Simulation summary

Formula  System  Method  Total spin population on the Be atoms [electrons]  Total spin population on the F atoms [electrons]  Total spin population on the Ga atoms [electrons]  Total spin population on the O atoms [electrons]
β-gallium(III) oxide  Be-F pair (Be(Ga)–F(O)), charge: +1 e, spin: 1/2, sites: Ga (CN = 4, mean d(Ga–O) = 1.84 Å) and O (CN = 3, mean d(O–Ga) = 1.91 Å), approx. symmetry: C1  r2SCAN on HSE06 geometries  -0.01  0.01  -0.02  1.02